DFT results

Au adatom on freestanding 1H-MoS₂ (monolayer, ε = 6% biaxial tension) with one S vacancy on each side, nearest to each other, adsorbed state, 79-atom supercell of the sheet | r2SCAN+rVV10 | highest filled level relative to the vacuum (on the atom's side) -5.70 eV | lowest empty level relative to the vacuum (on the atom's side) -5.29 eV